Simulation summary

According to PBEsol on rescaled r2SCAN geometries, H migration by the interstitial mechanism in WSi2 (I4/mmm) (remark: not checked against measurements) has an Em (3D diffusion, without ZPE) of 0.78 eV and a 3D diffusion barrier with r2SCAN zero-point correction of 0.75 eV.
At the PBEsol on rescaled r2SCAN geometries level, diffusion of interstitial C in TaSi2 (tantalum silicide) (#180) (remark: not checked against measurements) shows an Em (3D diffusion, without ZPE) of 0.75 eV and a 3D diffusion barrier with r2SCAN zero-point correction of 0.71 eV.
According to RPBE on rescaled r2SCAN geometries, diffusion of interstitial Cl in Ta2C (tantalum carbide) (#164) (host C pushed off its site and replaced by Cl in the relaxed initial state) (remark: not checked against measurements; the lowest interstitial has a host atom off its site, which may take a high barrier to reach; in the undisturbed crystal it would dissolve less, bind to vacancies more strongly and perhaps move faster; one hop wasn't confirmed by a DFT saddle, so a barrier may be higher; reaching this path from the most stable site may cost more) has an Em (3D diffusion, without ZPE) of 3.54 eV and a 3D diffusion barrier with r2SCAN zero-point correction of 3.53 eV.
At the r2SCAN meta-GGA level, H migration by the interstitial mechanism in Ta4N5 (I4/m) (remark: not checked against measurements) shows an Em (3D diffusion, without ZPE) of 2.03 eV and a ZPE-corrected migration barrier for 3D diffusion of 1.95 eV.
According to r2SCAN+rVV10 on rescaled r2SCAN geometries, Cl migration by the interstitial mechanism in TiAl (P4/mmm) (remark: not checked against measurements; run without spin, though r2SCAN would give the crystal moments) has an Em (3D diffusion, without ZPE) of 1.72 eV and a 3D diffusion barrier with r2SCAN zero-point correction of 1.69 eV.
At the RPBE on rescaled r2SCAN geometries level, O migration by the interstitial mechanism in VSi2 (P6222) (remark: not checked against measurements; a lower path may have been missed) shows an Em (3D diffusion, without ZPE) of 0.64 eV and a 3D diffusion barrier with r2SCAN zero-point correction of 0.61 eV.
At the r2SCAN+rVV10 on rescaled r2SCAN geometries level, diffusion of interstitial He in W (#223) (remark: not checked against measurements) shows an Em (3D diffusion, without ZPE) of 0.11 eV and a 3D diffusion barrier with r2SCAN zero-point correction of 0.10 eV.
At the PBEsol on rescaled r2SCAN geometries level, O migration by the interstitial mechanism in V2AlC (P63/mmc) (remark: not checked against measurements) shows an Em (3D diffusion, without ZPE) of 5.44 eV and a 3D diffusion barrier with r2SCAN zero-point correction of 5.43 eV.
According to RPBE, diffusion of interstitial P in Ni (#225) (FM spin configuration) (remark: not checked against measurements) has an Em (3D diffusion, without ZPE) of 1.03 eV and a ZPE-corrected migration barrier for 3D diffusion of 1.01 eV.
According to r2SCAN+rVV10 on rescaled r2SCAN geometries, F migration by the interstitial mechanism in ZrB2 (P6/mmm) (remark: not checked against measurements) has an Em (3D diffusion, without ZPE) of 1.59 eV and a 3D diffusion barrier with r2SCAN zero-point correction of 1.56 eV.
According to RPBE on rescaled r2SCAN geometries, diffusion of interstitial C in Re (#194) (remark: the same calculation in r2SCAN missed its lab check on diffusivities) has an Em (3D diffusion, without ZPE) of 2.70 eV and a 3D diffusion barrier with r2SCAN zero-point correction of 2.65 eV.
At the r2SCAN meta-GGA level, P migration by the interstitial mechanism in NbSi2 (P6222) (on the way P takes a site of Si and pushes that atom out) (remark: not checked against measurements) shows an Em (3D diffusion, without ZPE) of 0.98 eV and a ZPE-corrected migration barrier for 3D diffusion of 0.96 eV.
At the PBEsol on rescaled r2SCAN geometries level, diffusion of interstitial Ar in Ni2Si (nickel silicide) (#62) (host Si pushed off its site and replaced by Ar in the relaxed initial state) (remark: not checked against measurements; the whole cell distorts with the interstitial, so it may depend much on the cell's size; the small cell strains the interstitial, raising its energy; the small cell strains the saddle, raising its energy; one hop wasn't confirmed by a DFT saddle, so a barrier may be higher; a lower path may have been missed; reaching this path from the most stable site may cost more) shows an Em (3D diffusion, without ZPE) of 0.99 eV and a 3D diffusion barrier with r2SCAN zero-point correction of 0.98 eV.
According to PBEsol on rescaled r2SCAN geometries, H migration by the interstitial mechanism in NiSi2 (Fm-3m) (remark: not checked against measurements; reaching this path from the most stable site may cost more) has an Em (3D diffusion, without ZPE) of 0.37 eV and a 3D diffusion barrier with r2SCAN zero-point correction of 0.37 eV.
According to r2SCAN meta-GGA, He migration by the interstitial mechanism in Pd2Si (P-62m) (remark: not checked against measurements) has an Em (3D diffusion, without ZPE) of 2.03 eV and a ZPE-corrected migration barrier for 3D diffusion of 2.03 eV.